First-principles data

formula  symmetry  theory  result
Hf3Sc3Mn2Ru4  I4/mmm  MACE-MPA-0 (machine-learned potential)  Voigt–Reuss–Hill shear modulus 74.78 GPa; VRH Young's modulus 184.3 GPa; ω_max(Γ) of the simulation cell 262.6 cm⁻¹; ΔE_mix vs. P4/mmm Sc3MnRu2 and P4/mmm Hf3MnRu2 -3.603 meV atom⁻¹; Poisson's ratio (Hill) 0.233; longitudinal wave velocity of the polycrystalline aggregate 4.686 km/s
Ti4Mo2CoNi  I4/mmm  SevenNet-l3i5 (machine-learned potential)  Voigt–Reuss–Hill shear modulus 52.48 GPa; VRH Young's modulus 143.9 GPa; ω_max(Γ) of the simulation cell 261.0 cm⁻¹; ΔE_mix vs. P4/mmm Ti2MoNi and P4/mmm Ti2MoCo -3.616 meV atom⁻¹; Poisson's ratio (Hill) 0.372; longitudinal wave velocity of the polycrystalline aggregate 5.989 km/s
Pb4CdSeSTe3  Cm  PET-OMat-S (machine-learned potential)  Voigt–Reuss–Hill shear modulus 14.47 GPa; VRH Young's modulus 38.00 GPa; ω_max(Γ) of the simulation cell 165.4 cm⁻¹; ΔE_mix vs. Cm Pb4CdSe2Te3 and Cm Pb4CdS2Te3 4.562 meV atom⁻¹; Poisson's ratio (Hill) 0.313; longitudinal wave velocity of the polycrystalline aggregate 2.641 km/s
SrRuIrGa2  I-4m2  PET-OMat-S (machine-learned potential)  Voigt–Reuss–Hill shear modulus 24.32 GPa; VRH Young's modulus 65.14 GPa; C11 103.7 GPa; C12 29.85 GPa; C13 60.57 GPa; C33 111.7 GPa